Computed values

Compound & Space group & Theory & Result \\
\hline
cubic Hf3PTe3 & I4_132, #214 & DFT-r2SCAN & nearest neighbours (Hf–P) 2.57 Å; nearest neighbours (Hf–Te) 2.87 Å \\
rhombohedral Sc4Rh2PdZn & R-3m, #166 & DFT-r2SCAN & nearest neighbours (Sc–Pd) 2.81 Å; nearest neighbours (Sc–Rh) 2.81 Å; nearest neighbours (Sc–Zn) 2.83 Å \\
monoclinic Cr5O8 & C2/m, #12 & r²SCAN+U & nearest neighbours (Cr–O) 1.86 Å \\
trigonal CsNaAsH & P3m1, #156 & r²SCAN+rVV10 & nearest neighbours (As–H) 1.54 Å; nearest neighbours (Na–As) 3.00 Å; nearest neighbours (Cs–H) 3.14 Å \\
monoclinic Y5Rh & C2/m, #12 & DFT-r2SCAN & nearest neighbours (Y–Rh) 2.83 Å; nearest neighbours (Y–Y) 3.36 Å \\
triclinic Gd6RuCl10 & P-1, #2 & r²SCAN+rVV10 & nearest neighbours (Gd–Ru) 2.62 Å; nearest neighbours (Gd–Cl) 2.69 Å \\
triclinic Y3Os2O10 & P-1, #2 & DFT-r2SCAN & nearest neighbours (Os–O) 1.87 Å; nearest neighbours (Y–O) 2.25 Å \\
trigonal ordered NaNbSe1.5S0.5 & P3m1, #156 & DFT-r2SCAN & nearest neighbours (Nb–S) 2.54 Å; nearest neighbours (Nb–Se) 2.62 Å; nearest neighbours (Na–S) 2.82 Å; nearest neighbours (Na–Se) 2.90 Å \\
orthorhombic CeFeH5 & Immm, #71 & DFT-r2SCAN & nearest neighbours (Fe–H) 1.58 Å; nearest neighbours (Ce–H) 2.39 Å \\
LaHfNbN3 & P21/m & DFT-r2SCAN & nearest neighbours (Nb–N) 2.15 Å; nearest neighbours (Hf–N) 2.25 Å; nearest neighbours (La–N) 2.48 Å \\
tetragonal ScRh2Ge & P4/mmm, #123 & DFT-r2SCAN & nearest neighbours (Rh–Ge) 2.71 Å; nearest neighbours (Sc–Rh) 2.71 Å \\
Gd3Ni8Sn4 & P63mc & DFT-r2SCAN & nearest neighbours (Ni–Ni) 2.40 Å; nearest neighbours (Ni–Sn) 2.55 Å; nearest neighbours (Gd–Ni) 3.06 Å \\